Calculated properties

MgNi3Ag2 [P-3m1] (cell parameters taken from MgPd3Ag2) was studied in SCAN, where its density of states within about 0.2 eV of the Fermi level equals 0.903 states/eV per atom.

gold difluoride [Cmce] was studied in BEEF-vdW (remark: doubtful: it relaxed to a cell whose proportions differ from the given one's by over 8%; without LO-TO splitting), where its top optical phonon equals 438 cm-1.